DFT results

r²SCAN predicts that a Zn atom (with a share of the trapped electrons; neighbours O at 2.02, 2.07 and 2.17 Å; nearest metal Zn at 2.40 Å; 3.74 Å from the defect) at interstitial H (charge -1; as a hydroxyl; nearest metals Ga at 2.4 Å, Ga at 2.5 Å, Zn at 2.8 Å, Ga at 2.8 Å and Zn at 3.3 Å) in amorphous Ga-Zn oxide (Ga:Zn = 1:2) (remark: not checked against measurements; a learned potential made the glass; it may ionize in a larger cell; metals trap two of the electrons, and in HSE06 such forms are almost never as stable as charge +1; includes a lasting rearrangement of the glass; without the cell's charged background, about 0.2 eV higher per unit of positive charge; with the core hole its sign may differ) has an initial-state Zn 1s core-level binding energy shift relative to the Zn average in the defect-free film of 0.10 eV and a defect-induced initial-state shift in the Zn 1s binding energy of the same atom of 0.37 eV. TASK on r2SCAN geometries predicts that In₂O₃ (Ia-3) doped with bromine to 4.8×10²⁰ cm⁻³ (1.04% of the oxygen sites) (periodic array of neutral dopants, at the undoped r2SCAN lattice, no spin-orbit coupling) (remark: not checked against measurements) has a Fermi level relative to the conduction band minimum of 0.759 eV. HSE06 at r2SCAN's lattice gives Ta on Hf's site next to interstitial H in HfO2 (Pca21) (charge -3, C1 symmetry, local vibrational mode: the highest of 3) an ω_harm of 1895 cm^-1. optB88-vdW//rev-vdW-DF2 predicts that the reaction MoHCp(CO)3* → MoH(CO)3* + (Cp)* on Mo(110) precovered with 9.1 CO per nm² (1.75 nm² cell) (remark: the same calculation in rev-vdW-DF2 missed its lab check on clean surfaces' barriers; only an estimate, as no saddle converged; the clean surface's value is doubtful) has a TS energy shift, covered minus clean surface, gas-referenced of 3.98 eV. harmonic transition-state theory on r2SCAN+rVV10//rev-vdW-DF2 gives the reaction SiHCl3* → SiCl3* + H* on Ni/Si-terminated NiSi(111) precovered with 1.9 Me-amd per nm² (1.54 nm² cell, Me-amd: N,N'-dimethylacetamidinate) (remark: the same calculation in rev-vdW-DF2 missed its lab check on clean surfaces' barriers; the layer rearranges into a higher form than its reference, and a lower one may exist; the search may have missed a lower arrangement of the layer; any barrier to entering the layer is left out; may be too fast, as any rise to the separated fragments isn't counted) a log10 of the reactive sticking probability at 300 °C, assuming no blocking by the layer of -4.0. HISS predicts that O interstitial near the amorphous HfO₂/amorphous In₂O₃ interface (2.9 Å into the amorphous In2O3 from interface 2, bonded to 1 Hf + 2 In at charge +1, bonded to 4 In at charge -2) (remark: one site in one model; a metastable level in HSE06; not converged with the cell's size; its depth differs with its charge; the same calculation in HSE06 missed its lab check) has a thermodynamic transition level ε(-1/-2) relative to the valence band maximum of amorphous In₂O₃ of 1.68 eV. HSE06 on r2SCAN geometries predicts that Zn₂SnO₄ (P₄₁₂₂) doped to 3.1×10²¹ cm⁻³ with Si on the Sn sublattice (25% of sites) (periodic array of neutral dopants, at the undoped r2SCAN lattice, no spin-orbit coupling) (remark: not checked against measurements; other states lie between the host-like edges) has a theoretical bandgap from the top of the filled bands to the bottom of the empty bands in the doped cell, on the sampled k-mesh of 2.999 eV. PBEsol gives a 6-atom Zn cluster on a free monolayer of MoS2, with one top S in 16 missing (lowest form found, unreacted with the surface) (remark: the same calculation in r2SCAN+rVV10 missed its lab check; a larger cell may hold a lower, longer shape) an E_f/atom, referenced to the bulk metal of 0.68 eV and a per-atom atomization energy of the supported cluster, to free atoms and the bare surface of 0.91 eV. HSE06 predicts that a Hf atom (bonded to 6 O at 1.98 to 2.17 Å; 4.1 Å from the defect's centre; 3.3 Å into the amorphous Hf0.5Zr0.5O2 from the interface) at interstitial H (charge +2; spin moment 1 μB; 5.0 Å into the amorphous Hf0.5Zr0.5O2 from the interface) in a stack of a-Hf₀.₅Zr₀.₅O₂/a-SiO₂ stack (remark: one small model of the interface) has an IAO partial charge on Hf in the ground state of 1.51 e. r2SCAN+rVV10 predicts that a Cl atom (bonded to Al of the surface) of reacted Cl2 (split into Cl (on Al) and Cl (on N)) on clean (10-10)-oriented AlN surface (coverage 1.08 per nm²) (remark: other products may be lower) has a Cl–Al(surf) bond length of 2.12 angstrom and a vertical distance above the highest heavy atom of the adsorbate-free surface of 2.2 angstrom. BEEF-vdW on rev-vdW-DF2 geometries predicts that an ordered monolayer of the thiol C11H24S (R-SH → RS* + H*, R = undecyl, H* on a surface anion) on bare SnO₂(110) in the rutile structure (4.66 molecules per nm², 2 per cell) (remark: not checked against measurements; sensitive to the slab's thickness) has an average reaction energy per adsorbate (uncoated surface and gas as reference, negative = favourable) of -1.43 eV. r²SCAN predicts that an In atom (bonded to 5 O; 2.67 Å from the defect) at an O vacancy (charge 0; the missing O was bonded to 3 In and 1 Zn; nearest metals In at 1.7 Å, In at 2.2 Å, Zn at 2.3 Å, In at 2.7 Å and Zn at 3.4 Å) in a-InZnO (In:Zn = 2:1) (remark: not checked against measurements; a learned potential made the glass; it may ionize in a larger cell; with the core hole its sign may differ) has an initial-state In 1s core-level binding energy shift relative to the In average in the defect-free film of 0.20 eV and a defect-induced initial-state shift in the In 1s binding energy of the same atom of 0.05 eV. r²SCAN gives a Ga atom (bonded to 4 O; 3.73 Å from the defect) at interstitial H (charge +1; as a hydroxyl; nearest metals Ga at 2.2 Å, Zn at 2.4 Å, Zn at 2.4 Å, Zn at 2.5 Å and In at 2.7 Å) in melt-quenched amorphous InGaZnO₄ (quench rate 3 K/ps) (remark: such values missed their lab check; a learned potential made the glass) a C_Q (e²qQ/h) of ⁷¹Ga of -10.9 MHz and a η_Q of 0.29. r2SCAN with a full core hole predicts that an O atom (neighbours Ga at 1.87 Å (which has 4 O), In at 2.06 Å (4 O), In at 2.09 Å (5 O)) in amorphous indium gallium zinc oxide with an atomic ratio of In:Ga:Zn = 2:1:2 (defect-free, quenched sample 7, 1 eV broadening, energy scale calibrated to ZnO's measured peak) (remark: not checked against measurements; a learned potential made the glass) has an O K-edge XANES peak height (absolute cross section, peak 1 of 3) of 0.78 Mb, a cross section at the 2nd of 3 maxima in the O K-edge NEXAFS of 0.74 Mb and an O K-edge absorption cross section at the 3rd of 3 peaks of 0.94 Mb. RPBE//rev-vdW-DF2 predicts that the reaction Rh(MeCp)(chd)* → Rh(cyclo[CH2CHCHCHCHCH])(MeCp)* + H* on Rh(111) precovered with 7.6 O per nm² (1.57 nm² cell, chd: 1,3-cyclohexadiene) (remark: the layer has a lower arrangement that the search missed; the layer rearranges into a higher form than its reference, and a lower one may exist; the search may have missed a lower arrangement of the layer; any barrier to entering the layer is left out) has an E_a,app (from the gas-phase reactant) of 0.97 eV. r2SCAN on r2SCAN+rVV10 geometries gives an unsupported (111) nanosheet comprising 6 cationic layers of orthorhombic Pca21-HfO₂ (polar axis c, with 1 × (OH⁻ added on the positive face and H⁺ added on the negative face), doped with 2 Y for Hf and 1 O vacancy per 45 Å² cell, dopants in the outermost cation layer at the polarization's negative face) (remark: not checked against measurements; includes a lasting rearrangement of the host; sensitive to the arrangement of H) a ΔE_vac(doped) − ΔE_vac(undoped) with ΔE_vac taken as positive minus negative polar face of 1.00 eV.